1. the reaction (CH3)2NNH2* → N(CH3)2* + NH2* on Ru(0001) precovered with 1.9 (EtCp) per nm², 1.59 nm² cell: r²SCAN+rVV10//rev-vdW-DF2 (remark: the same calculation in rev-vdW-DF2 missed its lab check on clean surfaces' barriers; any barrier to entering the layer is left out) saddle-point energy with respect to the gaseous reactant -0.99 eV